Simulation summary

We ran r2SCAN+rVV10//rev-vdW-DF2 on MoCp(CO)2(NO) adsorbed on Mo(321) precovered with 10.8 NH per nm² (supercell area of 1.67 nm²) (remark: the same calculation in rev-vdW-DF2 missed its lab check on clean surfaces; the surface itself rearranges; an adsorbed state may be short-lived; it may split as it lands) and found that its ΔE_ads (negative for stable adsorption) is -2.05 eV.